crystal  system  theory  remark  result
*AlH(CH3)Cl → *AlH(CH3) + *Cl on the Al/Ni-terminated NiAl(110) facet  -  harmonic transition-state theory on RPBE//rev-vdW-DF2  -  log10 of the forward rate constant in s⁻¹ (200 °C) 6.3; log10 of the forward rate constant in s⁻¹ (300 °C) 7.4; log10 of the forward rate constant in s⁻¹ (400 °C) 8.3; log10 of the backward rate constant in s⁻¹ (300 °C, per site at unit coverages) 11.3; log10 of the reaction probability per collision from the gas (300 °C) -0.3
CCHCHCC* dissociation into CCHCHC* and C* on Ru(0001)  -  harmonic transition-state theory on RPBE//rev-vdW-DF2  -  log10 of the forward rate constant in s⁻¹ (200 °C) 1.2; log10 of the forward rate constant in s⁻¹ (300 °C) 3.3; log10 of the forward rate constant in s⁻¹ (400 °C) 4.7; log10 of the backward rate constant in s⁻¹ (300 °C, per site at unit coverages) -1.7
the reaction Ru(EtCp)* + H* → Ru* + EtCpH* on Ru/Si-terminated CsCl-type RuSi(110)  EtCpH: 1-ethylcyclopentadiene  harmonic transition-state theory on RPBE//rev-vdW-DF2  the saddle has no imaginary mode on a rigid slab; close to its periodic image, so may depend on the cell's size; the saddle is only one stage's, and another may be higher; the barrier may be too low, as DFT didn't follow the whole path; DFT didn't follow the whole path  log10 of the forward rate constant in s⁻¹ (200 °C, per site at unit coverages) -23.3; log10 of the forward rate constant in s⁻¹ (300 °C, per site at unit coverages) -17.3; log10 of the forward rate constant in s⁻¹ (400 °C, per site at unit coverages) -13.1; log10 of the backward rate constant in s⁻¹ (300 °C, per site at unit coverages) 1.0
surface reaction MoO2Cl2(ads) + SiH3(ads) → MoO2Cl(ads) + SiH3Cl(ads) on Si-terminated Mo5Si3(110)  -  harmonic transition-state theory on RPBE//rev-vdW-DF2  -  log10 of the forward rate constant in s⁻¹ (200 °C, per site at unit coverages) 1.1; log10 of the forward rate constant in s⁻¹ (300 °C, per site at unit coverages) 3.2; log10 of the forward rate constant in s⁻¹ (400 °C, per site at unit coverages) 4.7; log10 of the backward rate constant in s⁻¹ (300 °C, per site at unit coverages) 1.2
dissociation of adsorbed CH2N into adsorbed CH2 and an adsorbed N atom on Si-terminated PtSi(011) (axes b < a < c)  -  harmonic transition-state theory on r²SCAN+rVV10//rev-vdW-DF2  the same calculation in rev-vdW-DF2 missed its lab check on barriers; the surface itself rearranges; a much lower path may exist  log10 of the forward rate constant in s⁻¹ (200 °C) -12.8; log10 of the forward rate constant in s⁻¹ (300 °C) -8.5; log10 of the forward rate constant in s⁻¹ (400 °C) -5.4
the reaction CH3CC* → CH2CC* + H* on Al-terminated Al3Ti(110)  -  harmonic transition-state theory on optB88-vdW//rev-vdW-DF2  the same calculation in rev-vdW-DF2 missed its lab check on barriers  log10 of the forward rate constant in s⁻¹ (200 °C) 0.4; log10 of the forward rate constant in s⁻¹ (300 °C) 2.6; log10 of the forward rate constant in s⁻¹ (400 °C) 4.1; log10 of the backward rate constant in s⁻¹ (300 °C, per site at unit coverages) 4.5
the reaction Ta(NH3)Br4* → TaBr4* + NH3* on N-terminated ε-TaN(10-11)  -  harmonic transition-state theory on RPBE//rev-vdW-DF2  -  log10 of the forward rate constant in s⁻¹ (200 °C) 1.6; log10 of the forward rate constant in s⁻¹ (300 °C) 3.7; log10 of the forward rate constant in s⁻¹ (400 °C) 5.1; log10 of the backward rate constant in s⁻¹ (300 °C, per site at unit coverages) -5.0
the reaction Al(N(CH3)3)* → Al* + N(CH3)3* on Al-terminated Al3Ta(110)  -  harmonic transition-state theory on rev-vdW-DF2  this method missed its lab check on barriers  log10 of the forward rate constant in s⁻¹ (200 °C) 10.9; log10 of the forward rate constant in s⁻¹ (300 °C) 11.3; log10 of the forward rate constant in s⁻¹ (400 °C) 11.5; log10 of the backward rate constant in s⁻¹ (300 °C, per site at unit coverages) 7.8
the reaction CCN* → CN* + C* on Al-terminated γ-TiAl(110)  -  harmonic transition-state theory on optB88-vdW//rev-vdW-DF2  the same calculation in rev-vdW-DF2 missed its lab check on barriers  log10 of the forward rate constant in s⁻¹ (200 °C) 2.5; log10 of the forward rate constant in s⁻¹ (300 °C) 4.4; log10 of the forward rate constant in s⁻¹ (400 °C) 5.8; log10 of the backward rate constant in s⁻¹ (300 °C, per site at unit coverages) 4.6
transfer of N(CH3)2 from adsorbed Mo(N(CH3)2) onto the Si-terminated Mo3Si(110) surface leaving Mo as an adatom  -  harmonic transition-state theory on optB88-vdW//rev-vdW-DF2  the same calculation in rev-vdW-DF2 missed its lab check on barriers  log10 of the forward rate constant in s⁻¹ (200 °C) 5.4; log10 of the forward rate constant in s⁻¹ (300 °C) 6.8; log10 of the forward rate constant in s⁻¹ (400 °C) 7.8; log10 of the backward rate constant in s⁻¹ (300 °C, per site at unit coverages) 10.9
NH* → H* + N* on Si-terminated tetragonal WSi2(112)  -  harmonic transition-state theory on optB88-vdW//rev-vdW-DF2  the same calculation in rev-vdW-DF2 missed its lab check on barriers; the surface itself rearranges  log10 of the forward rate constant in s⁻¹ (200 °C) 1.0; log10 of the forward rate constant in s⁻¹ (300 °C) 3.1; log10 of the forward rate constant in s⁻¹ (400 °C) 4.7; log10 of the backward rate constant in s⁻¹ (300 °C, per site at unit coverages) 0.6
reaction Ni(dmap)2* → Ni(CH3N(CH3)CH2C(CH3)O)(dmap)* + H* on Ni/Si-terminated NiSi(111)  dmap: 1-dimethylamino-2-propoxide  harmonic transition-state theory on rev-vdW-DF2  this method missed its lab check on barriers  log10 of the forward rate constant in s⁻¹ (200 °C) 6.0; log10 of the forward rate constant in s⁻¹ (300 °C) 7.4; log10 of the forward rate constant in s⁻¹ (400 °C) 8.4; log10 of the backward rate constant in s⁻¹ (300 °C, per site at unit coverages) -8.0; log10 of the reaction probability per collision from the gas (300 °C) 0.0
the reaction NH2N* → NHN* + H* on Mo(110)  -  harmonic transition-state theory on optB88-vdW//rev-vdW-DF2  the same calculation in rev-vdW-DF2 missed its lab check on barriers  log10 of the forward rate constant in s⁻¹ (200 °C) 3.4; log10 of the forward rate constant in s⁻¹ (300 °C) 5.2; log10 of the forward rate constant in s⁻¹ (400 °C) 6.4; log10 of the backward rate constant in s⁻¹ (300 °C, per site at unit coverages) -1.7
dissociation of adsorbed SiH4 to adsorbed SiH3 and H on Rh(111) with 1.3 preadsorbed acetylacetonate ligands per nm²  1.57 nm² cell, acac: acetylacetonate  harmonic transition-state theory on r²SCAN+rVV10//rev-vdW-DF2  the same calculation in rev-vdW-DF2 missed its lab check on clean surfaces' barriers; it may split as it lands; the path may rise further; only an estimate, as no saddle converged; the slab's lower magnetic state isn't used; further bonds break past the saddle  log10 of the forward rate constant in s⁻¹ (200 °C) 12.4; log10 of the forward rate constant in s⁻¹ (300 °C) 12.4; log10 of the forward rate constant in s⁻¹ (400 °C) 12.4
*Ti(NH3)Br3 → *Ti(NH2)Br3 + *H on the N/Ti-terminated TiN(100) facet  -  harmonic transition-state theory on rev-vdW-DF2  this method missed its lab check on barriers  log10 of the forward rate constant in s⁻¹ (200 °C) 8.5; log10 of the forward rate constant in s⁻¹ (300 °C) 9.1; log10 of the forward rate constant in s⁻¹ (400 °C) 9.6; log10 of the backward rate constant in s⁻¹ (300 °C, per site at unit coverages) 3.6
the reaction SiN(CH3)2* → N(CH3)2* + Si* on Si/Ti-terminated C54-TiSi2(131) (axes a < b < c)  -  harmonic transition-state theory on r²SCAN+rVV10//rev-vdW-DF2  the same calculation in rev-vdW-DF2 missed its lab check on barriers  log10 of the forward rate constant in s⁻¹ (200 °C) 9.3; log10 of the forward rate constant in s⁻¹ (300 °C) 10.0; log10 of the forward rate constant in s⁻¹ (400 °C) 10.6; log10 of the backward rate constant in s⁻¹ (300 °C, per site at unit coverages) 9.5